DFT results

At the PBE+U level, Li2Co3BiO8 (R-3m) shows a net magnetic moment of 0.0 μB/atom.

At the DFT (PBE) level, TaNb5P6 (R32) (at 3 gigapascals) shows a volume of 16 Å³/atom.

According to vdW-DF2, Ga5P3As2 (R3m) (under uniaxial strain of -4.5% in the [1-100] direction) has a mean electron effective mass of 0.17 m_e.

According to HSE06 hybrid DFT, Sr4As2O (I4/mmm) (keeping the Ba4As2O lattice) has a calculated band gap of 1.4 eV.

According to DFT (PBEsol), Li2FeO3 (Cmc21) (-2% biaxial strain in the (100) plane) has a lattice constant b of 5.487 Å and a lattice constant c of 4.927 Å.

At the revPBE level, LaRh2Ge2 (I4/mmm) (at 8 gigapascals) shows a density of states within about 0.2 eV of the Fermi level of 0.515 states/eV per atom.

According to DFT (PBE), RuFe2Ni (P4/mmm) has a net magnetic moment of 1.7 μB/atom.

At the CHGNet 0.3.0 (machine-learned potential) level, MgZn3O4 (Amm2) (under uniaxial strain of -2% in the [010] direction) shows an energy relative to the unstrained cell of 1.274 meV/atom and a uniaxial stress, positive in tension of -1.697 GPa.